DFT results

At the r2SCAN level, the ZnAl2SnN4(101) surface (P-42m, #111) shows a surface energy σ of 2.85 J/m².

At the r2SCAN+rVV10 level, the LiGa6Si(010) surface (Imm2, #44) (remark: may be polar) shows a surface energy σ of 0.81 J/m².

At the r2SCAN+rVV10 level, the defect chalcopyrite magnesium gallium selenide(101) surface shows a surface energy σ of 0.63 J/m².

At the r2SCAN level, the ScSbO4(10-1) surface (P2/c, #13) shows a surface energy σ of 1.44 J/m².

According to r2SCAN, the Sc6Au5(001) surface (Immm, #71) has a surface energy σ of 1.18 J/m².

At the r2SCAN level, the (10-14) surface of Nb3BN (R-3) shows a surface energy σ of 2.51 J/m².

At the r2SCAN level, the Ta8O(001) surface (I4/mmm, #139) shows a surface energy σ of 2.88 J/m².

According to r2SCAN+rVV10, the (10-11) surface of LiSrP (P63/mmc) has a surface energy σ of 0.86 J/m².

At the r2SCAN level, the (210) surface of PON (phosphorus oxynitride) (P4_1, #76) shows a surface energy σ of 1.48 J/m².

At the r2SCAN level, the rock-salt tantalum nitride(110) surface (remark: perhaps lowered by a distortion) shows a surface energy σ of 1.62 J/m².

According to r2SCAN, the (201) surface of Zr3Ti5Re (P1) has a surface energy σ of 2.01 J/m².

At the r2SCAN level, the (001) surface of CaB2C14 (Cmmm) shows a surface energy σ of 0.51 J/m².

According to r2SCAN+rVV10, the PoTe(11-20) surface (P3_221, #154) has a surface energy σ of 0.32 J/m².

At the r2SCAN level, the Ba4ZnGa12Sn4P6(110) surface (I-43m, #217) (remark: perhaps lowered by a distortion) shows a surface energy σ of 0.74 J/m².

According to r2SCAN+rVV10, the NaLiTe6(01-12) surface (P3m1, #156) has a surface energy σ of 0.44 J/m².

According to r2SCAN+rVV10, the Na2SnGeBr6(10-11) surface (R3, #146) has a surface energy σ of 0.23 J/m².

According to r2SCAN+rVV10, the BaSrPdO3(001) surface (Fddd, #70) has a surface energy σ of 0.76 J/m².

At the r2SCAN level, the AlSiCN(10-13) surface (P3m1, #156) (remark: may be polar) shows a surface energy σ of 3.05 J/m².

At the r2SCAN+rVV10 level, the CdIn(11-26) surface (R-3m, #166) (remark: perhaps lowered by a distortion) shows a surface energy σ of 0.63 J/m².

At the r2SCAN+rVV10 level, the (102) surface of NaAlSb4 (Pnma) (remark: perhaps lowered by a distortion) shows a surface energy σ of 0.60 J/m².

According to r2SCAN, the (2-1-13) surface of BaSr3In6Ga2Ge15 (R3) (remark: perhaps lowered by a distortion) has a surface energy σ of 0.69 J/m².

At the r2SCAN+rVV10 level, the hexagonal neodymium hydroxide(10-11) surface shows a surface energy σ of 0.68 J/m².

According to r2SCAN, the Zr4Pd2N(211) surface (Fd-3m, #227) has a surface energy σ of 2.03 J/m².

According to r2SCAN, the NaLi2Ga(100) surface (Fm-3m, #225) has a surface energy σ of 0.55 J/m².

At the r2SCAN level, the (10-12) surface of NiCuSi (P63/mmc) (no spin) shows a surface energy σ of 1.40 J/m².

At the r2SCAN level, the Sc2Hf3Si3C(10-10) surface (P6_3/mcm, #193) shows a surface energy σ of 1.78 J/m².

According to r2SCAN, the VW4(01-15) surface (R-3m, #166) has a surface energy σ of 3.47 J/m².

According to r2SCAN+rVV10, the ZnSn7O8(3-1-21) surface (R3, #146) (remark: perhaps lowered by a distortion) has a surface energy σ of 0.44 J/m².

At the r2SCAN level, the rock-salt germanium monosulfide(311) surface (Fm-3m, #225) (remark: perhaps lowered by a distortion) shows a surface energy σ of 0.12 J/m².

At the r2SCAN+rVV10 level, the TaV3O10(102) surface (P4/n, #85) shows a surface energy σ of 0.85 J/m².

At the r2SCAN+rVV10 level, the In4Bi3(010) surface (P2_1/m, #11) shows a surface energy σ of 0.51 J/m².

At the r2SCAN+rVV10 level, the Na2SnGeI3Br3(2-1-13) surface (R3, #146) (remark: perhaps lowered by a distortion) shows a surface energy σ of 0.19 J/m².